Formula; Space group; Case; Theory; Remark; Surface energy γ [J/m²]
CuO; No. 87; (100) surface plane, 10.3 Å slab; DFT-PBEsol; -; 0.55
IrV5; No. 65; (100) surface plane, 4.3 Å slab; DFT-HSE06; doubtful: it includes the strain energy of another functional's geometry; 3.02
ZnMgSrGe2; No. 119; (100) surface plane, 8.8 Å slab; AM05; doubtful: it includes the strain energy of another functional's geometry; 0.97
AlPt4Sc2Ge; No. 38; (010) surface plane, 3.5 Å slab; DFT-r2SCAN; -; 1.55
Zn2Cu4Y; No. 139; (100) surface plane, 9.5 Å slab; vdW-DF-cx; doubtful: it includes the strain energy of another functional's geometry; 2.03
BaLa4; I4/mmm; (101) surface, 3.7 Å film; DFT-PBEsol; -; 0.80
SnNi2Zr2; No. 136; (100) surface plane, 3.5 Å slab; vdW-DF; doubtful: it includes the strain energy of another functional's geometry; 1.83
Cd3Se2Te; No. 44; (010) surface plane, 13.2 Å slab; DFT-HSE06; -; 0.32